Computed values

Crystal  Space group  Case  Method  Remark  Result
silicon arsenide  P63/mmc  H interstitial (H_{i})  the study of a defect (r2SCAN+rVV10, against HSE06's band edges)  -  defect formation energy E_f (EF at midgap, most favorable chemical potentials) 1.58 eV
Ba6Mo5O20(BO3)  P-1  -  r2SCAN+U  the magnetic order is undecided  net magnetic moment μ 0.03 μB/atom
Tl22Cu8ScMoBr48  P-1  -  r2SCAN+U+rVV10  -  mean atomic volume 29.0 Å3/atom
V16Cd8C11  R-3m  -  DFT (r2SCAN)  -  mean atomic volume 12.4 Å3/atom